[r²SCAN+rVV10] Ni2Ir (Cmcm): work of adhesion Wad on MgO(001) (r2SCAN+rVV10) = 1.73 J m-2, specific interfacial energy σ with the (001) face of MgO calculated using r2SCAN+rVV10 = 2.53 J m-2, Wad/W_coh with MgO(001) (r²SCAN+rVV10) = 0.29